Within r²SCAN, GeSi5C2 in Pmm2 is found to have a lowest ω_opt(Γ) (< 0 if imaginary) of 108.4 cm-1.
Within GGA-PBEsol, NiPdSn in I4/mmm, tetragonal is found to have a lowest ω_opt(Γ) (< 0 if imaginary) of 77.61 cm-1.
Within r²SCAN, Rb2Zn2OSe2 in C2/m (+1% uniaxial strain along [100]) is found to have a lowest ω_opt(Γ) (< 0 if imaginary) of 68.96 cm-1, an orientationally averaged electronic relative permittivity εr,∞ of 4.360 and a mean long-wavelength refractive index of 2.088.
Cs2KLaCl6 in Fm-3m was studied in r²SCAN, where its lowest ω_opt(Γ) (< 0 if imaginary) equals -49.18 cm-1, its orientationally averaged electronic relative permittivity εr,∞ equals 2.437, its mean long-wavelength refractive index equals 1.561 and its birefringence (ne − no) equals 0.000.
Within r²SCAN, NbPtCu4 in F-43m, cubic (biaxially strained by +1.6% in the (110) plane) is found to have a lowest ω_opt(Γ) (< 0 if imaginary) of 91.55 cm-1.
Ba2LaAsO6 in Fm-3m, cubic was studied in SOGGA, where its lowest ω_opt(Γ) (< 0 if imaginary) equals 23.93 cm-1.
cesium hexafluoroosmate(V) in R-3, rhombohedral (+3% [1-100] uniaxial strain) was studied in PET-OMat-S (machine-learned potential), where its lowest ω_opt(Γ) (< 0 if imaginary) equals 39.21 cm-1.
Within GGA-PBEsol, ordered Ba0.5Ca0.5CuAs0.5P0.5 in C2/m, monoclinic is found to have a lowest ω_opt(Γ) (< 0 if imaginary) of 74.18 cm-1.
Within r²SCAN, HfSH2 in R3m is found to have a lowest ω_opt(Γ) (< 0 if imaginary) of 248.4 cm-1.
ordered Ga0.25Al0.75P0.75Sb0.25 in Cm, monoclinic was studied in r²SCAN, where its lowest ω_opt(Γ) (< 0 if imaginary) equals 67.45 cm-1.
Within r²SCAN, Sr2CaO3 in P-3m1, trigonal (biaxially strained by -0.5% in the (0001) plane) is found to have a lowest ω_opt(Γ) (< 0 if imaginary) of 101.7 cm-1, a κl,avg (300 K) of 8.980 W m-1 K-1, a lattice thermal conductivity κ⊥ (normal to c) at 300 K of 9.083 W m-1 K-1, a κph ∥ c at 300 K of 8.774 W m-1 K-1 and an orientation-averaged phonon thermal conductivity at 300 K for isotopically pure material of 9.019 W m-1 K-1.
TiIr in Cmmm, orthorhombic ((001)-plane biaxial strain: +1.5%, cell clamped out of plane) was studied in r²SCAN, where its lowest ω_opt(Γ) (< 0 if imaginary) equals 94.95 cm-1.